When Al6TeO12 (R-3) is calculated with GGA-PBEsol, the CBM effective mass is 0.54 m₀. When MoWTa2Se8 (P3m1) (+1.5% biaxial strain parallel to (0001)) is calculated with PBE+D3(BJ), the E_strain is 5.807 meV atom⁻¹ and the average in-plane stress (tensile positive) is 3.075 GPa.